Calculated properties

C5 Ta1 Ti5 (001) surface [C2/m, no. 12], half a layer of Ti termination above TiC
functional: r²SCAN
vertical relaxation of surface titanium (negative towards the centre of the slab): -0.19 angstrom

Hg5O4Cl2 [Ibam], (010) surface, ending in half a plane of Hg over Cl
functional: r²SCAN
vertical relaxation of surface mercury (negative towards the centre of the slab): -0.80 angstrom

VCoB3 [Cmcm], (001) surface, ending in VCoB3 over VCoB3
functional: r²SCAN
vertical relaxation of surface vanadium (negative towards the centre of the slab): -0.10 angstrom
vertical relaxation of surface cobalt (negative towards the centre of the slab): -0.16 angstrom

alpha-magnesium hydride (110) surface [P4_2/mnm, no. 136], H termination above Mg2H2
functional: r²SCAN
vertical relaxation of surface hydrogen (negative towards the centre of the slab): 0.09 angstrom

perovskite yttrium chromite (100) surface, 2 O termination above Y
functional: r2SCAN+U
vertical relaxation of surface oxygen (negative towards the centre of the slab): -0.22 angstrom

α-Ca3Al2N4 (100) surface, Ca termination above N
functional: r²SCAN
vertical relaxation of surface calcium (negative towards the centre of the slab): -0.11 angstrom

monoclinic Nb6C5 (131) surface [C2/m, no. 12], Nb6C5 termination above Nb6C5
functional: r²SCAN
vertical relaxation of surface carbon (negative towards the centre of the slab): 0.07 angstrom

Al5 Co6 Sc1 (001) surface [Cmmm, no. 65], half a layer of ScAl2 termination above 3 Co
functional: r²SCAN
vertical relaxation of surface scandium (negative towards the centre of the slab): 0.06 angstrom
vertical relaxation of surface aluminum (negative towards the centre of the slab): -0.19 angstrom

Ba3 Fe1 N3 (10-10) surface [P6_3/m, no. 176], Ba termination above N
functional: r²SCAN
vertical relaxation of surface barium (negative towards the centre of the slab): -0.17 angstrom

TaRhGe [Pnma], (001) surface, ending in Rh over Ge
functional: r²SCAN
vertical relaxation of surface rhodium (negative towards the centre of the slab): -0.18 angstrom

Ge1 In2 Te4 (001) surface [I-42m, no. 121], half a layer of Ge termination above 2 Te
functional: r2SCAN+rVV10
vertical relaxation of surface germanium (negative towards the centre of the slab): -0.10 angstrom

NbSiP [P4/nmm], (100) surface, ending in half a plane of NbSiP over NbSiP
functional: r²SCAN
vertical relaxation of surface silicon (negative towards the centre of the slab): 0.04 angstrom
vertical relaxation of surface niobium (negative towards the centre of the slab): -0.20 angstrom
vertical relaxation of surface phosphorus (negative towards the centre of the slab): -0.25 angstrom

Pt3AgZn2 [P4/mmm], (103) surface, ending in Pt over PtAgZn2
functional: r²SCAN
vertical relaxation of surface platinum (negative towards the centre of the slab): -0.11 angstrom

YB6 [Pm-3m], (111) surface, ending in 3 B over Y
functional: r²SCAN
vertical relaxation of surface boron (negative towards the centre of the slab): -0.12 angstrom

Ca2MgNi2 [Immm], (001) surface, ending in Ca over MgNi2
functional: r²SCAN
vertical relaxation of surface calcium (negative towards the centre of the slab): -0.12 angstrom

Ga2 Nd1 (10-11) surface [P6/mmm, no. 191], Ga termination above Nd
functional: r²SCAN
vertical relaxation of surface gallium (negative towards the centre of the slab): -0.15 angstrom

Rb3Mn2Cl7 [I4/mmm], (001) surface, ending in Cl over Rb
functional: r2SCAN+U+rVV10
vertical relaxation of surface chlorine (negative towards the centre of the slab): -0.02 angstrom

Rb2CoCl4 [Pnma], (001) surface, ending in Rb over 2 Cl, pattern: 2 of 2 that end so
functional: r2SCAN+U+rVV10
vertical relaxation of surface rubidium (negative towards the centre of the slab): -0.08 angstrom

Al8 W3 (113) surface [C2/m, no. 12], W termination above WAl8
functional: r²SCAN
vertical relaxation of surface tungsten (negative towards the centre of the slab): -0.54 angstrom

Ho2 In1 (10-10) surface [P6_3/mmc, no. 194], HoIn termination above 2 Ho
functional: r²SCAN
vertical relaxation of surface holmium (negative towards the centre of the slab): -0.04 angstrom
vertical relaxation of surface indium (negative towards the centre of the slab): -0.12 angstrom

CsCl-type OsAl (111) surface, half a layer of Os termination above Al
functional: r²SCAN
vertical relaxation of surface osmium (negative towards the centre of the slab): -0.54 angstrom

B4 Dy1 Mo1 (211) surface [Pbam, no. 55], B4 Dy1 Mo1 termination above B4 Dy1 Mo1
functional: r²SCAN
vertical relaxation of surface dysprosium (negative towards the centre of the slab): 0.00 angstrom

O6 Pd1 Pt2 Zn1 (021) surface [Cmmm, no. 65], 2 O termination above O
functional: r²SCAN
vertical relaxation of surface oxygen (negative towards the centre of the slab): 0.05 angstrom

As1 Ni1 Se1 (110) surface [P2_13, no. 198], half a layer of Se termination above Ni2AsSe
functional: r²SCAN
vertical relaxation of surface selenium (negative towards the centre of the slab): 0.03 angstrom